Task: estimate the SevenNet-l3i5 (machine-learned potential) result for Al₄NiPt₂Ru (Cmmm, no. 65).
Answer: mean atomic volume 13.8 Å3/atom

Q: What does DFT-PBEsol give for Sc2AlN3 (Cmc21)?
A: The ρ_calc is 3.628 g/cc, the average distance from each atom to its closest neighbor is 1.964 Å, the a is 10.65 Å, the unit-cell parameter b is 6.136 Å, the lattice constant c is 4.453 Å and the mean distance between the scandium site and the 4 closest atoms is 2.137 Å.

Task: estimate the hybrid DFT (HSE06) result for Al₄SSeSi₂ (P1, no. 1).
Answer: ρ_calc 2.531 g/cc, average distance from each atom to its closest neighbor 2.398 Å, a 6.863 Å, unit-cell parameter b 6.886 Å and lattice constant c 8.054 Å

Q: What does r2SCAN50 give for F₄MnZn (Pnc2, no. 30) (remark: not the ground state)?
A: The net magnetic moment μ is 0.83 Bohr magnetons per atom.

Task: estimate the rev-vdW-DF2 result for NbS₆Sn₂ (C2/m, no. 12) (+3% uniaxial strain along [001]).
Answer: mean atomic volume 22.6 Å3/atom

Q: What does r2SCAN+D3(BJ) give for Ag₂Cl₆Te (R3̄, no. 148) (-1% biaxial strain in the (11-20) plane)?
A: The lattice constant c is 16.88 Å, the ρ_calc is 4.159 g/cc, the average distance from each atom to its closest neighbor is 2.576 Å, the smallest first-neighbour distance of chlorine is 2.556 Å and the lattice strain Δd/d_0 of the (112̄0) planes is 0.894 %.

Task: estimate the PET-MAD-S 1.6 (machine-learned potential) result for CRu₆Sc₂ (Fm3̄m, no. 225).
Answer: formation enthalpy -0.22 eV per atom

Task: estimate the DFT-PBEsol result for AsC₂GaMn₄ (P6̄m2, no. 187) (no spin).
Answer: mean atomic volume 10.7 Å3/atom